wurtzite AlN (P63mc), Hf_Al–S_N center, charge 0, spin 1, about C3v symmetry, nucleus: Al with 4 N at 1.84 to 1.91 Å, 3.2 Å from the atom with the most spin, mean of 6 alike by PBEsol on HSE06 geometries (remark: the sign means little, as η is near 1) → ²⁷Al nuclear quadrupole coupling constant (NQCC) -3.28 MHz
Al(MeCp)I2 adsorbed on Al-terminated D023-ZrAl3(110) by RPBE//rev-vdW-DF2 (remark: the same calculation in rev-vdW-DF2 missed its lab check; some starts fell apart, so it may be short-lived) → ΔE_ads (negative for stable adsorption) -1.00 eV, formation energy ΔEf with respect to solid aluminum and gaseous CH4, HI and H2 4.27 eV
otherwise clean GaSb(110), reaction Cl* + H* → HCl(g) (recombinative desorption) at two bonded surface atoms (Ga-Cl and Sb-H), 1.58 nm² cell by ωB97M-V//r2SCAN+rVV10 (remark: r2SCAN+rVV10 missed its lab check on barriers) → activation energy 1.60 eV, reverse activation energy from the adsorbed products 0.75 eV
pristine Ir(111), I atom (bonded to H, and to Ir of the surface) of intact adsorbed HI, coverage 0.98 per nm² by PBEsol ΔSCF on r2SCAN+rVV10 geometries (remark: its lab check passed, but had no case like this; at best metastable, as a reacted form is lower) → I 3d5/2 core-level binding energy (CLBE, Fermi-level reference, aligned to one measured peak) 620.67 eV